[r2SCAN] RbLiZnO₂(100) surface (No. 119), 3.5 Å slab: surface energy per unit area = 0.59 J/m2
[HSE12s+SOC] HfTaB₄(112̄0) surface (No. 191), 6.2 Å slab (remark: doubtful: it includes the strain energy of another functional's geometry): surface energy per unit area = 3.18 J/m2
[HSE12] CaLa2Ru (C2/m), (100) surface, 12.6 Å film (remark: doubtful: it includes the strain energy of another functional's geometry): surface energy per unit area = 0.39 J/m2
[BEEF-vdW] ordered Mg₀.₂Zn₀.₈Sc(110) surface (No. 123), 9.3 Å slab (remark: doubtful: it includes the strain energy of another functional's geometry): surface energy per unit area = 1.29 J/m2
[PET-OMat-S (machine-learned potential)] SrFeCoSi2 (I-4m2), (100) surface, 11.9 Å film: surface energy per unit area = 1.51 J/m2
[r²SCAN+D3(BJ)] TiTaW (P3m1), (11-20) surface, 6.8 Å film: surface energy per unit area = 3.10 J/m2
[vdW-DF-C09] IrNi(100) surface (No. 141), 7.3 Å slab (remark: doubtful: it includes the strain energy of another functional's geometry): surface energy per unit area = 3.55 J/m2
[PBEsol] NbMo(110) surface (No. 221), 6.8 Å slab: surface energy per unit area = 2.97 J/m2